{"compound": "interstitial H in amorphous In-Zn oxide (In:Zn = 1:3)", "system": "153-atom sample no. 3", "method": "HSE06 + transition-state theory with r²SCAN prefactors", "remark": "a learned potential made the glass; the activation energy is too high, to judge by measurements", "log10 of the defect's diffusivity in cm²/s (charge +1, at 100 °C)": -21.0, "log10 of the defect's diffusivity in cm²/s (charge +1, at 200 °C)": -16.8, "log10 of the defect's diffusivity in cm²/s (charge +1, at 300 °C)": -14.0, "log10 of the defect's diffusivity in cm²/s (charge +1, at 400 °C)": -12.1}
{"compound": "V_O defect in amorphous Ga-Zn oxide, Ga/Zn = 1/1", "system": "mean over samples", "method": "HSE06 (relaxed in HSE06) + transition-state theory with r²SCAN prefactors", "remark": "a learned potential made the glass; not checked against measurements", "log10 of the defect's diffusivity in cm²/s (charge +2, at 100 °C)": -25.0, "log10 of the defect's diffusivity in cm²/s (charge +2, at 200 °C)": -19.9, "log10 of the defect's diffusivity in cm²/s (charge +2, at 300 °C)": -16.6, "log10 of the defect's diffusivity in cm²/s (charge +2, at 400 °C)": -14.3}
{"compound": "interstitial hydrogen in amorphous indium gallium zinc oxide (In:Ga:Zn = 4:2:3)", "system": "168-atom sample no. 4", "method": "HSE06 (relaxed in HSE06) + transition-state theory with r²SCAN prefactors", "remark": "a learned potential made the glass; the activation energy is too high, to judge by measurements", "log10 of the defect's diffusivity in cm²/s (charge +1, at 100 °C)": -22.5, "log10 of the defect's diffusivity in cm²/s (charge +1, at 200 °C)": -17.9, "log10 of the defect's diffusivity in cm²/s (charge +1, at 300 °C)": -14.8, "log10 of the defect's diffusivity in cm²/s (charge +1, at 400 °C)": -12.7}
{"compound": "H_i in a-In-Sn-O (In:Sn = 9:1)", "system": "153-atom sample no. 5", "method": "DD-PBE0 + transition-state theory with r²SCAN prefactors", "remark": "a learned potential made the glass; the activation energy is too high, to judge by measurements", "log10 of the defect's diffusivity in cm²/s (charge +1, at 100 °C)": -16.7, "log10 of the defect's diffusivity in cm²/s (charge +1, at 200 °C)": -13.6, "log10 of the defect's diffusivity in cm²/s (charge +1, at 300 °C)": -11.7, "log10 of the defect's diffusivity in cm²/s (charge +1, at 400 °C)": -10.4}
{"compound": "interstitial H in amorphous In-Ga-Zn oxide (In:Ga:Zn = 1:4:1)", "system": "174-atom sample no. 2", "method": "DD-PBE0 + transition-state theory with r²SCAN prefactors", "remark": "a learned potential made the glass; the activation energy is too high, to judge by measurements", "log10 of the defect's diffusivity in cm²/s (at 100 °C, Fermi level at the conduction band minimum, with trapping at charge -1)": -27.6, "log10 of the defect's diffusivity in cm²/s (at 200 °C, Fermi level at the conduction band minimum, with trapping at charge -1)": -21.9, "log10 of the defect's diffusivity in cm²/s (at 300 °C, Fermi level at the conduction band minimum, with trapping at charge -1)": -18.1, "log10 of the defect's diffusivity in cm²/s (at 400 °C, Fermi level at the conduction band minimum, with trapping at charge -1)": -15.4}
{"compound": "H at an interstitial site in low-density amorphous InGaZnO4, ρ = 5.53 g cm⁻³", "system": "168-atom sample no. 3", "method": "HISS + transition-state theory with r²SCAN prefactors", "remark": "a learned potential made the glass; the activation energy is too high, to judge by measurements; the highest saddle's energy is only estimated", "log10 of the defect's diffusivity in cm²/s (charge +1, at 100 °C)": -21.6, "log10 of the defect's diffusivity in cm²/s (charge +1, at 200 °C)": -17.5, "log10 of the defect's diffusivity in cm²/s (charge +1, at 300 °C)": -14.8, "log10 of the defect's diffusivity in cm²/s (charge +1, at 400 °C)": -13.0}
{"compound": "V_O defect in amorphous Ga-Zn oxide, Ga/Zn = 1/2", "system": "156-atom sample no. 5", "method": "HISS + transition-state theory with r²SCAN prefactors", "remark": "a learned potential made the glass; not checked against measurements", "log10 of the defect's diffusivity in cm²/s (charge +2, at 100 °C)": -23.0, "log10 of the defect's diffusivity in cm²/s (charge +2, at 200 °C)": -18.0, "log10 of the defect's diffusivity in cm²/s (charge +2, at 300 °C)": -14.8, "log10 of the defect's diffusivity in cm²/s (charge +2, at 400 °C)": -12.5}
{"compound": "H_i in a-In-Ga-O (In:Ga = 3:1)", "system": "mean over samples", "method": "HSE06 (relaxed in HSE06) + transition-state theory with r²SCAN prefactors", "remark": "a learned potential made the glass; the activation energy is too high, to judge by measurements", "log10 of the defect's diffusivity in cm²/s (charge +1, at 100 °C)": -18.0, "log10 of the defect's diffusivity in cm²/s (charge +1, at 200 °C)": -14.5, "log10 of the defect's diffusivity in cm²/s (charge +1, at 300 °C)": -12.3, "log10 of the defect's diffusivity in cm²/s (charge +1, at 400 °C)": -10.7}
{"compound": "V_O defect in amorphous In-Ga oxide, In/Ga = 1/1", "system": "180-atom sample no. 5", "method": "HSE06 (relaxed in HSE06) + transition-state theory with r²SCAN prefactors", "remark": "a learned potential made the glass; not checked against measurements", "log10 of the defect's diffusivity in cm²/s (charge +2, at 100 °C)": -14.5, "log10 of the defect's diffusivity in cm²/s (charge +2, at 200 °C)": -11.9, "log10 of the defect's diffusivity in cm²/s (charge +2, at 300 °C)": -10.1, "log10 of the defect's diffusivity in cm²/s (charge +2, at 400 °C)": -8.9}
{"compound": "interstitial hydrogen in amorphous indium gallium zinc oxide (In:Ga:Zn = 2:1:1)", "system": "171-atom sample no. 2", "method": "HISS + transition-state theory with r²SCAN prefactors", "remark": "a learned potential made the glass; the activation energy is too high, to judge by measurements", "log10 of the defect's diffusivity in cm²/s (charge +1, at 100 °C)": -17.4, "log10 of the defect's diffusivity in cm²/s (charge +1, at 200 °C)": -14.1, "log10 of the defect's diffusivity in cm²/s (charge +1, at 300 °C)": -12.0, "log10 of the defect's diffusivity in cm²/s (charge +1, at 400 °C)": -10.5}
{"compound": "an O vacancy in amorphous In-Ga-Zn oxide (In:Ga:Zn = 1:3:6)", "system": "154-atom sample no. 6", "method": "DD-PBE0 + transition-state theory with r²SCAN prefactors", "remark": "a learned potential made the glass; not checked against measurements; corrected for the glass's own relaxation", "log10 of the defect's diffusivity in cm²/s (charge +2, at 100 °C)": -21.0, "log10 of the defect's diffusivity in cm²/s (charge +2, at 200 °C)": -17.3, "log10 of the defect's diffusivity in cm²/s (charge +2, at 300 °C)": -14.9, "log10 of the defect's diffusivity in cm²/s (charge +2, at 400 °C)": -13.2}
{"compound": "V_O defect in amorphous Ga-Zn oxide, Ga/Zn = 5/1", "system": "174-atom sample no. 8", "method": "DD-PBE0 + transition-state theory with r²SCAN prefactors", "remark": "a learned potential made the glass; not checked against measurements", "log10 of the defect's diffusivity in cm²/s (at 100 °C, Fermi level at the conduction band minimum, with trapping at charge 0)": -46.1, "log10 of the defect's diffusivity in cm²/s (at 200 °C, Fermi level at the conduction band minimum, with trapping at charge 0)": -36.7, "log10 of the defect's diffusivity in cm²/s (at 300 °C, Fermi level at the conduction band minimum, with trapping at charge 0)": -30.5, "log10 of the defect's diffusivity in cm²/s (at 400 °C, Fermi level at the conduction band minimum, with trapping at charge 0)": -26.1}
{"compound": "interstitial H in amorphous In-Ga-Zn oxide (In:Ga:Zn = 2:3:1)", "system": "174-atom sample no. 8", "method": "HSE06 + transition-state theory with r²SCAN prefactors", "remark": "a learned potential made the glass; the activation energy is too high, to judge by measurements", "log10 of the defect's diffusivity in cm²/s (at 300 °C, Fermi level at the conduction band minimum, with trapping at charge -1)": -12.6, "log10 of the defect's diffusivity in cm²/s (at 400 °C, Fermi level at the conduction band minimum, with trapping at charge -1)": -10.9}
{"compound": "V_O in amorphous In-Ga-Zn-O (In:Ga:Zn = 3:2:1 at. ratio)", "system": "174-atom sample no. 4", "method": "HSE06 + transition-state theory with r²SCAN prefactors", "remark": "a learned potential made the glass; not checked against measurements; corrected for the glass's own relaxation; a lower path may be missing", "log10 of the defect's diffusivity in cm²/s (charge +2, at 100 °C)": -22.4, "log10 of the defect's diffusivity in cm²/s (charge +2, at 200 °C)": -17.9, "log10 of the defect's diffusivity in cm²/s (charge +2, at 300 °C)": -15.0, "log10 of the defect's diffusivity in cm²/s (charge +2, at 400 °C)": -12.9}
{"compound": "H_i in a-Ga-Zn-O (Ga:Zn = 2:1)", "system": "168-atom sample no. 1", "method": "DD-PBE0 + transition-state theory with r²SCAN prefactors", "remark": "a learned potential made the glass; the activation energy is too high, to judge by measurements", "log10 of the defect's diffusivity in cm²/s (charge +1, at 100 °C)": -18.2, "log10 of the defect's diffusivity in cm²/s (charge +1, at 200 °C)": -14.4, "log10 of the defect's diffusivity in cm²/s (charge +1, at 300 °C)": -12.0, "log10 of the defect's diffusivity in cm²/s (charge +1, at 400 °C)": -10.3}
{"compound": "interstitial hydrogen in amorphous indium gallium zinc oxide (In:Ga:Zn = 2:2:1)", "system": "168-atom sample no. 1", "method": "HSE06 + transition-state theory with r²SCAN prefactors", "remark": "a learned potential made the glass; the activation energy is too high, to judge by measurements", "log10 of the defect's diffusivity in cm²/s (charge +1, at 100 °C)": -17.9, "log10 of the defect's diffusivity in cm²/s (charge +1, at 200 °C)": -14.2, "log10 of the defect's diffusivity in cm²/s (charge +1, at 300 °C)": -11.9, "log10 of the defect's diffusivity in cm²/s (charge +1, at 400 °C)": -10.3}
{"compound": "interstitial hydrogen in amorphous indium gallium zinc oxide (In:Ga:Zn = 1:1:4)", "system": "mean over samples", "method": "HISS + transition-state theory with r²SCAN prefactors", "remark": "a learned potential made the glass; the activation energy is too high, to judge by measurements", "log10 of the defect's diffusivity in cm²/s (charge +1, at 100 °C)": -19.0, "log10 of the defect's diffusivity in cm²/s (charge +1, at 200 °C)": -15.2, "log10 of the defect's diffusivity in cm²/s (charge +1, at 300 °C)": -12.6, "log10 of the defect's diffusivity in cm²/s (charge +1, at 400 °C)": -10.9}
{"compound": "interstitial hydrogen in amorphous indium gallium zinc oxide (In:Ga:Zn = 4:1:1)", "system": "174-atom sample no. 6", "method": "HISS + transition-state theory with r²SCAN prefactors", "remark": "a learned potential made the glass; the activation energy is too high, to judge by measurements; the highest saddle's energy is only estimated", "log10 of the defect's diffusivity in cm²/s (charge +1, at 100 °C)": -26.5, "log10 of the defect's diffusivity in cm²/s (charge +1, at 200 °C)": -20.9, "log10 of the defect's diffusivity in cm²/s (charge +1, at 300 °C)": -17.2, "log10 of the defect's diffusivity in cm²/s (charge +1, at 400 °C)": -14.6}
{"compound": "interstitial hydrogen in amorphous Ga2O3", "system": "180-atom sample no. 3", "method": "HSE06 (relaxed in HSE06) + transition-state theory with r²SCAN prefactors", "remark": "a learned potential made the glass; the activation energy is too high, to judge by measurements", "log10 of the defect's diffusivity in cm²/s (charge +1, at 100 °C)": -18.1, "log10 of the defect's diffusivity in cm²/s (charge +1, at 200 °C)": -14.6, "log10 of the defect's diffusivity in cm²/s (charge +1, at 300 °C)": -12.3, "log10 of the defect's diffusivity in cm²/s (charge +1, at 400 °C)": -10.7}
{"compound": "interstitial hydrogen in amorphous indium gallium zinc oxide (In:Ga:Zn = 2:1:2)", "system": "161-atom sample no. 3", "method": "HSE06 + transition-state theory with r²SCAN prefactors", "remark": "a learned potential made the glass; the activation energy is too high, to judge by measurements", "log10 of the defect's diffusivity in cm²/s (charge +1, at 100 °C)": -15.8, "log10 of the defect's diffusivity in cm²/s (charge +1, at 200 °C)": -13.0, "log10 of the defect's diffusivity in cm²/s (charge +1, at 300 °C)": -11.2, "log10 of the defect's diffusivity in cm²/s (charge +1, at 400 °C)": -9.9}
{"compound": "V_O in amorphous In-Ga-Zn-O (In:Ga:Zn = 3:1:1 at. ratio)", "system": "mean over samples", "method": "HISS + transition-state theory with r²SCAN prefactors", "remark": "a learned potential made the glass; not checked against measurements", "log10 of the defect's diffusivity in cm²/s (charge +2, at 100 °C)": -21.3, "log10 of the defect's diffusivity in cm²/s (charge +2, at 200 °C)": -17.0, "log10 of the defect's diffusivity in cm²/s (charge +2, at 300 °C)": -14.2, "log10 of the defect's diffusivity in cm²/s (charge +2, at 400 °C)": -12.3}
{"compound": "an O vacancy in amorphous In-Ga-Zn oxide (In:Ga:Zn = 3:1:2)", "system": "168-atom sample no. 5", "method": "HISS + transition-state theory with r²SCAN prefactors", "remark": "a learned potential made the glass; not checked against measurements; the highest saddle's energy is only estimated", "log10 of the defect's diffusivity in cm²/s (charge +2, at 100 °C)": -18.1, "log10 of the defect's diffusivity in cm²/s (charge +2, at 200 °C)": -14.5, "log10 of the defect's diffusivity in cm²/s (charge +2, at 300 °C)": -12.1, "log10 of the defect's diffusivity in cm²/s (charge +2, at 400 °C)": -10.5}
{"compound": "H_i in a-In-Zn-O (In:Zn = 1:1)", "system": "162-atom sample no. 6", "method": "DD-PBE0 + transition-state theory with r²SCAN prefactors", "remark": "a learned potential made the glass; the activation energy is too high, to judge by measurements; the highest saddle's energy is only estimated", "log10 of the defect's diffusivity in cm²/s (charge +1, at 100 °C)": -16.0, "log10 of the defect's diffusivity in cm²/s (charge +1, at 200 °C)": -13.0, "log10 of the defect's diffusivity in cm²/s (charge +1, at 300 °C)": -11.2, "log10 of the defect's diffusivity in cm²/s (charge +1, at 400 °C)": -9.9}
{"compound": "V_O defect in amorphous In-Zn oxide, In/Zn = 5/1", "system": "174-atom sample no. 4", "method": "HSE06 (relaxed in HSE06) + transition-state theory with r²SCAN prefactors", "remark": "a learned potential made the glass; not checked against measurements; corrected for the glass's own relaxation", "log10 of the defect's diffusivity in cm²/s (charge +2, at 100 °C)": -18.5, "log10 of the defect's diffusivity in cm²/s (charge +2, at 200 °C)": -15.0, "log10 of the defect's diffusivity in cm²/s (charge +2, at 300 °C)": -12.8, "log10 of the defect's diffusivity in cm²/s (charge +2, at 400 °C)": -11.1}
{"compound": "V_O in amorphous In-Ga-Zn-O (In:Ga:Zn = 1:3:2 at. ratio)", "system": "168-atom sample no. 7", "method": "HSE06 + transition-state theory with r²SCAN prefactors", "remark": "a learned potential made the glass; not checked against measurements", "log10 of the defect's diffusivity in cm²/s (charge +2, at 100 °C)": -19.2, "log10 of the defect's diffusivity in cm²/s (charge +2, at 200 °C)": -15.4, "log10 of the defect's diffusivity in cm²/s (charge +2, at 300 °C)": -12.9, "log10 of the defect's diffusivity in cm²/s (charge +2, at 400 °C)": -11.2}
{"compound": "H_i in a-In-Ga-O (In:Ga = 1:5)", "system": "180-atom sample no. 8", "method": "HSE06 (relaxed in HSE06) + transition-state theory with r²SCAN prefactors", "remark": "a learned potential made the glass; the activation energy is too high, to judge by measurements", "log10 of the defect's diffusivity in cm²/s (charge +1, at 100 °C)": -18.3, "log10 of the defect's diffusivity in cm²/s (charge +1, at 200 °C)": -14.5, "log10 of the defect's diffusivity in cm²/s (charge +1, at 300 °C)": -12.1, "log10 of the defect's diffusivity in cm²/s (charge +1, at 400 °C)": -10.5}
{"compound": "V_O defect in amorphous In-Ga oxide, In/Ga = 2/1", "system": "180-atom sample no. 3", "method": "HISS + transition-state theory with r²SCAN prefactors", "remark": "a learned potential made the glass; not checked against measurements", "log10 of the defect's diffusivity in cm²/s (charge +2, at 100 °C)": -22.1, "log10 of the defect's diffusivity in cm²/s (charge +2, at 200 °C)": -17.4, "log10 of the defect's diffusivity in cm²/s (charge +2, at 300 °C)": -14.3, "log10 of the defect's diffusivity in cm²/s (charge +2, at 400 °C)": -12.1}
{"compound": "interstitial H in amorphous In-Ga-Zn oxide (In:Ga:Zn = 2:1:3)", "system": "mean over samples", "method": "DD-PBE0 + transition-state theory with r²SCAN prefactors", "remark": "a learned potential made the glass; the activation energy is too high, to judge by measurements", "log10 of the defect's diffusivity in cm²/s (charge +1, at 100 °C)": -18.9, "log10 of the defect's diffusivity in cm²/s (charge +1, at 200 °C)": -15.2, "log10 of the defect's diffusivity in cm²/s (charge +1, at 300 °C)": -12.7, "log10 of the defect's diffusivity in cm²/s (charge +1, at 400 °C)": -11.0}
{"compound": "V_O in amorphous In-Ga-Zn-O (In:Ga:Zn = 1:1:2 at. ratio)", "system": "162-atom sample no. 5", "method": "HSE06 (relaxed in HSE06) + transition-state theory with r²SCAN prefactors", "remark": "a learned potential made the glass; not checked against measurements", "log10 of the defect's diffusivity in cm²/s (charge +2, at 100 °C)": -18.4, "log10 of the defect's diffusivity in cm²/s (charge +2, at 200 °C)": -14.9, "log10 of the defect's diffusivity in cm²/s (charge +2, at 300 °C)": -12.6, "log10 of the defect's diffusivity in cm²/s (charge +2, at 400 °C)": -11.0}
{"compound": "an O vacancy in amorphous In-Zn oxide (In:Zn = 1:5)", "system": "150-atom sample no. 1", "method": "DD-PBE0 + transition-state theory with r²SCAN prefactors", "remark": "a learned potential made the glass; not checked against measurements; corrected for the glass's own relaxation", "log10 of the defect's diffusivity in cm²/s (charge +2, at 100 °C)": -16.3, "log10 of the defect's diffusivity in cm²/s (charge +2, at 200 °C)": -13.1, "log10 of the defect's diffusivity in cm²/s (charge +2, at 300 °C)": -10.9, "log10 of the defect's diffusivity in cm²/s (charge +2, at 400 °C)": -9.3}
{"compound": "V_O defect in amorphous In-Zn oxide, In/Zn = 1/2", "system": "156-atom sample no. 1", "method": "HISS + transition-state theory with r²SCAN prefactors", "remark": "a learned potential made the glass; not checked against measurements", "log10 of the defect's diffusivity in cm²/s (charge +2, at 100 °C)": -19.5, "log10 of the defect's diffusivity in cm²/s (charge +2, at 200 °C)": -15.6, "log10 of the defect's diffusivity in cm²/s (charge +2, at 300 °C)": -13.1, "log10 of the defect's diffusivity in cm²/s (charge +2, at 400 °C)": -11.3}
{"compound": "H_i in a-In-W-O (In:W = 14:1)", "system": "156-atom sample no. 1", "method": "HSE06 + transition-state theory with r²SCAN prefactors", "remark": "a learned potential made the glass; the activation energy is too high, to judge by measurements", "log10 of the defect's diffusivity in cm²/s (charge +1, at 100 °C)": -19.1, "log10 of the defect's diffusivity in cm²/s (charge +1, at 200 °C)": -15.4, "log10 of the defect's diffusivity in cm²/s (charge +1, at 300 °C)": -13.1, "log10 of the defect's diffusivity in cm²/s (charge +1, at 400 °C)": -11.4}